Computed values

| formula | space group | case | functional | result |
|---|---|---|---|---|
| ZrMo3Ga2C2 | P3m1 | - | SevenNet-l3i5 (machine-learned potential) | shear modulus (VRH average) 59.50 GPa; Hill Young's modulus EH 158.5 GPa; elastic modulus C11 219.7 GPa; elastic modulus C12 102.0 GPa; elastic modulus C13 135.3 GPa; elastic modulus C33 242.6 GPa |
| FrBiCl6 | R-3 | - | PET-MAD-S 1.6 (machine-learned potential) | shear modulus (VRH average) 5.71 GPa; Hill Young's modulus EH 15.08 GPa; elastic modulus C11 25.56 GPa; elastic modulus C12 7.09 GPa; elastic modulus C13 6.87 GPa; elastic modulus C33 34.94 GPa |
| Cu8PdPt | P4/m | - | MACE-MPA-0 (machine-learned potential) | shear modulus (VRH average) 48.83 GPa; Hill Young's modulus EH 131.8 GPa; elastic modulus C11 199.9 GPa; elastic modulus C12 110.6 GPa; elastic modulus C13 130.0 GPa; elastic modulus C33 179.1 GPa |
| Ca2MoO5 | C2 | - | PBEsol | shear modulus (VRH average) 30.35 GPa; Hill Young's modulus EH 80.78 GPa; Poisson's ratio (Voigt–Reuss–Hill average) 0.331; longitudinal sound velocity vl (polycrystalline) 5.779 km s⁻¹; polycrystalline transverse sound velocity 2.906 km s⁻¹ |
| delafossite silver aluminum oxide | R-3m | at 6 GPa | PBEsol | shear modulus (VRH average) 64.81 GPa; Hill Young's modulus EH 175.3 GPa; elastic modulus C11 342.6 GPa; elastic modulus C12 102.6 GPa; elastic modulus C13 90.97 GPa |
| Cs2SnTeO6 | R3 | - | PBEsol | shear modulus (VRH average) 19.40 GPa; Hill Young's modulus EH 48.18 GPa; elastic modulus C11 132.6 GPa; elastic modulus C12 65.08 GPa; elastic modulus C13 18.66 GPa |
| K2MgCl2I2 | I4/mmm | - | SevenNet-0 (machine-learned potential) | shear modulus (VRH average) 8.31 GPa; Hill Young's modulus EH 21.66 GPa; elastic modulus C11 32.73 GPa; elastic modulus C12 15.31 GPa; elastic modulus C13 10.76 GPa; elastic modulus C33 27.76 GPa |
| Na2SiSeO6 | R3 | - | PBEsol | shear modulus (VRH average) 59.59 GPa; Hill Young's modulus EH 149.6 GPa; elastic modulus C11 280.2 GPa; elastic modulus C12 96.74 GPa; elastic modulus C13 28.19 GPa |
| ZnHfF6 | R-3 | - | PBEsol | shear modulus (VRH average) 13.63 GPa; Hill Young's modulus EH 23.76 GPa; elastic modulus C11 28.62 GPa; elastic modulus C12 -21.35 GPa; elastic modulus C13 3.42 GPa |
| BaPdAgGa | R3m | - | PET-OMat-S (machine-learned potential) | shear modulus (VRH average) 15.98 GPa; Hill Young's modulus EH 43.10 GPa; elastic modulus C11 82.67 GPa; elastic modulus C12 50.80 GPa; elastic modulus C13 27.44 GPa; elastic modulus C33 62.94 GPa |
| WNi3 | P63/mmc | - | MACE-MPA-0 (machine-learned potential) | shear modulus (VRH average) 89.82 GPa; Hill Young's modulus EH 236.7 GPa; elastic modulus C11 336.1 GPa; elastic modulus C12 146.7 GPa; elastic modulus C13 144.4 GPa; elastic modulus C33 410.4 GPa |
| Mg2AgInSe4 | I-42m | - | PET-OMAD-S (machine-learned potential) | shear modulus (VRH average) 14.20 GPa; Hill Young's modulus EH 38.81 GPa; elastic modulus C11 60.94 GPa; elastic modulus C12 43.27 GPa; elastic modulus C13 42.86 GPa; elastic modulus C33 56.50 GPa |